{"formula": "rhombohedral SnCdSc2O6", "sg": "R3, no. 146", "case": "Zr atom occupying a Sc lattice site (site 2 of 2), substitution level 1/8", "xc": "r²SCAN", "calculated largest gap near EF [eV]": 3.144, "calculated highest occupied to lowest unoccupied eigenvalue gap [eV]": 0.000}
{"formula": "Y2Mo2Ge2C", "sg": "C2/m", "xc": "HSE06", "density of states within about 0.2 eV of the Fermi energy [states/eV per atom]": 0.182}
{"formula": "Y3Au4Ga2", "sg": "C2/m", "case": "(010) surface, 4.5 Å film", "xc": "PBEsol", "γ_surf [J/m²]": 1.3}
{"formula": "Pd3NiGe4", "sg": "Pm", "case": "neutral Pd vacancy (site 3 of 3), 32-atom cell, from the pure elements", "xc": "HSE06", "remark": "doubtful: it includes the strain energy of another functional's geometry", "defect formation enthalpy ΔHf [eV]": 2.2}
{"formula": "tetragonal ordered Cd0.4Zn0.6Se", "sg": "I-4m2, no. 119", "case": "Ga atom occupying a Zn lattice site (site 1 of 2), substitution level 1/9", "xc": "HSE06", "calculated largest gap near EF [eV]": 1.581, "calculated highest occupied to lowest unoccupied eigenvalue gap [eV]": 0.000}
{"formula": "hexagonal Ti5Sb3", "sg": "P63/mcm, no. 193", "case": "Hf atom occupying a Ti lattice site (8-fold site), substitution level 1/20", "xc": "PBEsol", "ΔE_sub [eV]": 0.4}
{"formula": "LiIrBi2O6", "sg": "R3", "case": "Te substituting for Bi (site 1 of 2), 1 in 8", "xc": "SG4", "density of states within about 0.4 eV of the Fermi energy [states/eV per atom]": 0.445}
{"formula": "orthorhombic Cu5Pd5Y2", "sg": "Pmmm, no. 47", "case": "Cd atom occupying a Pd lattice site (next to 4 Cu, 5 Pd and 3 Y), substitution level 1/10", "xc": "PBEsol", "density of states within about 0.4 eV of the Fermi energy [states/eV per atom]": 0.383}
{"formula": "CsAlSe2", "sg": "C2/c", "xc": "r²SCAN", "calculated energy band gap [eV]": 3.4}
{"formula": "tetragonal AlZn2La3", "sg": "P4/mmm, no. 123", "case": "(110)-oriented surface, 5.2 Å thick", "xc": "optB88-vdW", "work function φ [eV]": 3.0}
{"formula": "triclinic Ga2Al3NP4", "sg": "P1, no. 1", "xc": "MACE-MPA-0+D3(BJ) (machine-learned potential)", "Hill shear modulus [GPa]": 46.96, "modulus of elasticity (Hill average) [GPa]": 122.8, "maximum zone-centre vibrational frequency of the computational cell [cm⁻¹]": 544.0, "ΔH_mix relative to Al5NP4 (I-4) and Ga5NP4 (I-4) [meV atom⁻¹]": -19.62, "Poisson's ratio (Voigt–Reuss–Hill average)": 0.307, "HV (empirical estimate) [GPa]": 7.091}
{"formula": "tetragonal Nb3Ti4", "sg": "I4/mmm, no. 139", "case": "(101)-oriented surface, 9.7 Å thick", "xc": "r2SCAN+D3(BJ)", "work function φ [eV]": 3.6}